Calculated properties

crystal  symmetry  system  method  bond angle C-H-V [degrees]
4H-SiC  P63mc  vanadium (V, which isn't a vacancy) on Si's site next to interstitial H, 4H polytype, charge +1, C1 but nearly Cs symmetry, atom: the defect's H, with 1 C and 1 V as neighbours  r2SCAN meta-GGA  150